{"compound": "HfTaNb", "space_group": "I4mm", "method": "HSE06", "density of states within about 0.2 eV of the Fermi level [states/eV per atom]": 0.951, "mean Fermi velocity [10⁵ m/s]": 4.569, "shear modulus (Hill average) [GPa]": 55.03, "Young's modulus (Hill average) [GPa]": 146.1, "elastic constant C11 [GPa]": 218.8, "elastic constant C12 [GPa]": 86.58}